{"formula": "Zr2As2TeSe", "sg": "Imm2", "case": "(011) surface, ending in Se over As", "xc": "r2SCAN", "vacuum work function [eV]": 5.10}
{"formula": "hexagonal Nb₃AlC₂", "sg": "P6₃/mmc", "case": "(101̄1) surface plane, outermost layer Al (out of AlC), subsurface Nb, Nb, C (out of AlC), Nb, C, AlC and Nb", "xc": "r2SCAN", "vacuum work function [eV]": 4.00}
{"formula": "InO", "sg": "I4/mmm", "case": "In vacancy, in the growth that favours it most", "xc": "r2SCAN with HSE06 band edges", "remark": "further charges may be stable", "formation energy in the +3 charge state with the Fermi level at the valence band maximum [eV]": 4.91, "formation energy in the +1 charge state with the Fermi level at the valence band maximum [eV]": 4.26, "formation energy in the 0 charge state with the Fermi level at the valence band maximum [eV]": 5.11, "formation energy in the -1 charge state with the Fermi level at the valence band maximum [eV]": 5.83, "formation energy in the -2 charge state with the Fermi level at the valence band maximum [eV]": 7.18, "formation energy in the -3 charge state with the Fermi level at the valence band maximum [eV]": 9.28}
{"formula": "β-copper(II) orthovanadate", "case": "(010) surface plane, outermost layer O (out of CuO), subsurface Cu (out of CuO), O, V, CuO₄, V, O and CuO, from the bulk band edges", "xc": "HSE06", "conduction band minimum below the vacuum level [eV]": 4.06}